Simulation summary

NbWS4 (Cm), V substituting for Nb (site 1 of 2), 1 in 6 by MS-PBEl (remark: doubtful: it includes the strain energy of another functional's geometry) → substitutional energy 0.18 eV
Ti2Ni3Si4 (P21/c), Zr substituting for Ti, 1 in 8 by DFT (PBEsol) → substitutional energy -0.36 eV
Cr2V3 (No. 139), Cu_Cr defect, site fraction 1/10 by MACE-MPA-0 (machine-learned potential) → substitutional energy 0.92 eV
ZnCu4Sr2Si3 (No. 21), Ge_Si defect (4-fold site), site fraction 1/9 by OFR2 (remark: doubtful: it includes the strain energy of another functional's geometry) → substitutional energy -0.13 eV
Al5NiTi (No. 123), Pt_Ni defect, site fraction 1/4 by HSE06 hybrid DFT → substitutional energy -1.00 eV
Sn2Pt9Sc (No. 123), In_Sn defect, site fraction 1/4 by r2SCAN+SOC (remark: doubtful: it includes the strain energy of another functional's geometry) → substitutional energy -0.29 eV
ilmenite TiNiO3, Mg_Ni defect, site fraction 1/8 by r2SCAN meta-GGA (remark: not the ground state) → substitutional energy -3.85 eV
InPd3 (No. 221), Sb_Pd defect, site fraction 1/24 by HSE06 hybrid DFT (remark: doubtful) → substitutional energy -1.42 eV
ScCuGa2 (P4/mmm), Ti substituting for Sc, 1 in 8 by HSE06 hybrid DFT (remark: doubtful: it includes the strain energy of another functional's geometry) → substitutional energy 0.21 eV
CdMg2Se2Te (No. 8), Zn_Cd defect, site fraction 1/6 by DFT (PBEsol) → substitutional energy -0.02 eV
Mo4S7Te (P3m1), Re substituting for Mo (site 4 of 4), 1 in 12 by HSE06+D3(BJ) (remark: doubtful: it includes the strain energy of another functional's geometry) → substitutional energy 1.37 eV
Ti4AuAsN2 (P-6m2), P substituting for As, 1 in 4 by optB86b-vdW (remark: doubtful: it includes the strain energy of another functional's geometry) → substitutional energy -0.58 eV
Cu3Ge (No. 194), Li_Cu defect, site fraction 1/18 by HSE06 hybrid DFT → substitutional energy -0.51 eV
Ga2Pt3Mg2 (No. 166), Al_Ga defect, site fraction 1/14 by r2SCAN+D3(BJ) → substitutional energy -0.69 eV
γ-TiAl (P4/mmm), Co substituting for Al, 1 in 16 by r2SCAN meta-GGA (remark: doubtful: the cells may be in different spin or electronic states, so their differences needn't come from the stated change) → substitutional energy 0.46 eV
1T-SnSe2 (P-3m1), Si substituting for Se, 1 in 18 by PET-OMAD-S (machine-learned potential) (remark: doubtful: it includes the strain energy of another functional's geometry) → substitutional energy 1.77 eV
zircon-type VLuO4, Na_Lu defect, site fraction 1/6 by r2SCAN meta-GGA → substitutional energy 10.60 eV
InBi3S6 (No. 36), Se_S defect (site 1 of 4), site fraction 1/24 by SevenNet-l3i5 (machine-learned potential) → substitutional energy 0.07 eV
Al2Ca2O5 (No. 69), Ga_Al defect (4-fold site), site fraction 1/8 by optB88-vdW (remark: doubtful: it includes the strain energy of another functional's geometry) → substitutional energy 3.11 eV
CuAl2-type Ta2Ni (I4/mcm), In substituting for Ta, 1 in 16 by optPBE-vdW (remark: doubtful: it includes the strain energy of another functional's geometry) → substitutional energy 0.87 eV
GaAgTe2 (No. 122), Zr_Ag defect, site fraction 1/8 by r2SCAN+rVV10 → substitutional energy 0.91 eV
MoTa4S3Se7 (No. 8), Sb_S defect (site 1 of 3), site fraction 1/9 by MS1 (remark: doubtful: it includes the strain energy of another functional's geometry) → substitutional energy 2.46 eV
NiCo8Fe (No. 6), Zn_Fe defect, site fraction 1/4 by r2SCAN meta-GGA → substitutional energy -0.07 eV
Ag3PSe4 (No. 31), Sn_Ag defect (site 1 of 2), site fraction 1/12 by MS-PBEl (remark: doubtful: it includes the strain energy of another functional's geometry) → substitutional energy 0.29 eV
clausthalite (PbSe), Te_Pb defect, site fraction 1/16 by r2SCAN meta-GGA (remark: doubtful) → substitutional energy 2.39 eV
CuAuV4C2 (No. 187), Ni_Cu defect, site fraction 1/4 by r2SCAN meta-GGA → substitutional energy -0.25 eV
In3Ag8Sr3 (No. 12), Sn_In defect (next to 6 Ag and 2 In), site fraction 1/6 by r2SCAN meta-GGA → substitutional energy 0.10 eV
chalcopyrite AlAgTe2, As_Ag defect, site fraction 1/8 by MACE-MPA-0 (machine-learned potential) → substitutional energy 1.84 eV
LiIO3 (No. 143), Co_Li defect, site fraction 1/6 by WC (remark: doubtful: it includes the strain energy of another functional's geometry) → substitutional energy 3.88 eV
WCr4Al (F-43m), Sb substituting for Cr, 1 in 16 by DFT (PBEsol) → substitutional energy 1.86 eV
tetragonal YOCl (No. 129), F_O defect, site fraction 1/8 by SevenNet-l3i5+D3(BJ) (machine-learned potential) → substitutional energy 0.77 eV
D024 Pd3Ti, As_Pd defect (site 2 of 2), site fraction 1/36 by HSE06 hybrid DFT (remark: doubtful: it includes the strain energy of another functional's geometry) → substitutional energy 1.49 eV